Within transition-state theory on ωB97M-V//r2SCAN+rVV10, the reaction O-H* + HfCp2Me2 → O-Hf(C5H5)2Me* + CH4 (HfCp2Me2 = bis(cyclopentadienyl)dimethylhafnium) at a full inhibitor layer of acetic acid (bound by AcOH + OH* → C2H3O2* + H2O; 3.4 per nm²), less one molecule per cell, on amorphous SiO2 surface with an OH density of 4.1 nm⁻² (in-plane cell area 1.45 nm², pressure of the gas 10 Pa) (remark: not checked against measurements; one patch of a glass that a learned potential made; the slab has a lower form; with estimated vibrations) is found to have a log10 of the site-normalized net reaction rate in s⁻¹ at 150 °C, with competing channels neglected of -1.8, a log10 of the site-normalized net reaction rate in s⁻¹ at 250 °C, with competing channels neglected of -1.8 and a log10 of the site-normalized net reaction rate in s⁻¹ at 350 °C, with competing channels neglected of -1.8.
Within transition-state theory on r2SCAN+rVV10, the reaction N-[C6H12BO2]* + MoO2Cl2 → N-MoOCl2(O[C6H12BO2])* at a full inhibitor layer of pinacolborane (bound by HBpin + H* → BC6H12O2* + H2; 1.7 per nm²), less one molecule per cell, on amorphous Si3N4 with 4.3×10¹⁴ cm⁻² NH2 and 4.3×10¹⁴ cm⁻² NH (in-plane cell area 1.16 nm², pressure of the gas 10 Pa) (remark: not checked against measurements; its edge-sharing tetrahedra may be unusually reactive; one patch of a glass that a learned potential made; the product can fall back, so it assumes a further step that takes 1 s; the slab has a lower form; with estimated vibrations) is found to have a log10 of the site-normalized net reaction rate in s⁻¹ at 250 °C, with competing channels neglected of -8.3, a log10 of the site-normalized net reaction rate in s⁻¹ at 400 °C, with competing channels neglected of -5.7 and a log10 of the site-normalized net reaction rate in s⁻¹ at 550 °C, with competing channels neglected of -6.2.
The reaction SiH2(NEt2)2 → C8H21N2Si* + H* (by C-H scission; SiH2(NEt2)2 = bis(diethylamino)silane) at a full inhibitor layer of (dimethylamino)trimethylsilane (bound by SiMe3(NMe2) → SiC5H14N* + ½ H2; 2.0 per nm²) on clean Mo(110) (in-plane cell area 1.54 nm², pressure of the gas 10 Pa) was studied in transition-state theory on rev-vdW-DF2//r2SCAN+rVV10 (remark: not checked against measurements; assumes that the H is carried off; the inhibitors move aside, over an unknown barrier; with estimated vibrations), where its log10 of the site-normalized net reaction rate in s⁻¹ at 150 °C, with competing channels neglected equals -9.1, its log10 of the site-normalized net reaction rate in s⁻¹ at 250 °C, with competing channels neglected equals -8.0 and its log10 of the site-normalized net reaction rate in s⁻¹ at 350 °C, with competing channels neglected equals -7.2.
Within transition-state theory on optB88-vdW//r2SCAN+rVV10, the reaction AlEt3 → AlEt2* + Et* (AlEt3 = triethylaluminium) at a full inhibitor layer of aniline (bound by aniline → C6H6N* + ½ H2; 1.9 per nm²) on clean Ru(0001) (in-plane cell area 1.57 nm², pressure of the gas 10 Pa) (remark: not checked against measurements; from a constrained structure, not a true saddle; with estimated vibrations) is found to have a log10 of the site-normalized net reaction rate in s⁻¹ at 150 °C, with competing channels neglected of 2.4, a log10 of the site-normalized net reaction rate in s⁻¹ at 250 °C, with competing channels neglected of 2.6 and a log10 of the site-normalized net reaction rate in s⁻¹ at 350 °C, with competing channels neglected of 1.5.
Within transition-state theory on HSE06-D3(BJ)//r2SCAN+rVV10, the reaction Mo(CO)6 → Mo(CO)5* + CO on amorphous HfO2 surface with an OH density of 6.7 nm⁻² (in-plane cell area 1.19 nm², pressure of the gas 10 Pa) (remark: r2SCAN+rVV10 missed its lab check on sticking probabilities; one patch of a glass that a learned potential made) is found to have a log10 of the site-normalized net reaction rate in s⁻¹ at 150 °C, with competing channels neglected of -3.9, a log10 of the site-normalized net reaction rate in s⁻¹ at 250 °C, with competing channels neglected of -3.2, a log10 of the site-normalized net reaction rate in s⁻¹ at 350 °C, with competing channels neglected of -2.7 and a log10 of the site-normalized net reaction rate in s⁻¹ at 450 °C, with competing channels neglected of -2.3.
The reaction Mo(CO)6 → Mo(CO)5* + CO at a full inhibitor layer of butyl(dimethylamino)dimethylsilane (bound by SiMe2(nBu)(NMe2) + H* → SiC6H15* + C2H7N; 2.7 per nm²), less one molecule per cell, on amorphous Al2O3 surface with an OH density of 7.2 nm⁻² (in-plane cell area 1.11 nm², pressure of the gas 10 Pa) was studied in transition-state theory on rev-vdW-DF2//r2SCAN+rVV10 (remark: not checked against measurements; one patch of a glass that a learned potential made; the reference layer relaxed to a lower form; the slab has a lower form; with estimated vibrations), where its log10 of the site-normalized net reaction rate in s⁻¹ at 150 °C, with competing channels neglected equals -18.7, its log10 of the site-normalized net reaction rate in s⁻¹ at 250 °C, with competing channels neglected equals -15.2 and its log10 of the site-normalized net reaction rate in s⁻¹ at 350 °C, with competing channels neglected equals -12.8.
Within transition-state theory on rev-vdW-DF2//r2SCAN+rVV10, the reaction AlCl3 → AlCl2* + Cl* on clean W(110) (in-plane cell area 1.13 nm², pressure of the gas 10 Pa) (remark: this method missed its lab check on sticking probabilities; an upper limit; no saddle was found) is found to have a log10 of the site-normalized net reaction rate in s⁻¹ at 150 °C, with competing channels neglected of 4.3, a log10 of the site-normalized net reaction rate in s⁻¹ at 250 °C, with competing channels neglected of 4.3, a log10 of the site-normalized net reaction rate in s⁻¹ at 350 °C, with competing channels neglected of 4.3 and a log10 of the site-normalized net reaction rate in s⁻¹ at 450 °C, with competing channels neglected of 4.2.
Within transition-state theory on rev-vdW-DF2//r2SCAN+rVV10, the reaction O-H* + HfCl4 → O-HfCl3* + HCl on O-terminated TiN(111) with 1 ML O on the sites of the next N layer and H on 1/3 of the O atoms (in-plane cell area 0.93 nm², pressure of the gas 10 Pa) (remark: this method missed its lab check on sticking probabilities; a higher saddle may lie on the way; includes a surface proton's move; other bonds change too) is found to have a log10 of the site-normalized net reaction rate in s⁻¹ at 150 °C, with competing channels neglected of 4.2, a log10 of the site-normalized net reaction rate in s⁻¹ at 250 °C, with competing channels neglected of 4.1, a log10 of the site-normalized net reaction rate in s⁻¹ at 350 °C, with competing channels neglected of 4.1 and a log10 of the site-normalized net reaction rate in s⁻¹ at 450 °C, with competing channels neglected of 4.0.
The reaction CoCp2 → C10H9Co* + H* (by C-H scission; CoCp2 = bis(cyclopentadienyl)cobalt) at a full inhibitor layer of acetylacetone (enol) (bound by Hacac → C5H7O2* + ½ H2; 2.7 per nm²) on clean Cu(111) (in-plane cell area 1.48 nm², pressure of the gas 10 Pa) was studied in transition-state theory on optB88-vdW//r2SCAN+rVV10 (remark: not checked against measurements; assumes that the H is carried off; the inhibitors move aside, over an unknown barrier; with estimated vibrations), where its log10 of the site-normalized net reaction rate in s⁻¹ at 150 °C, with competing channels neglected equals -11.5, its log10 of the site-normalized net reaction rate in s⁻¹ at 250 °C, with competing channels neglected equals -9.6 and its log10 of the site-normalized net reaction rate in s⁻¹ at 350 °C, with competing channels neglected equals -8.2.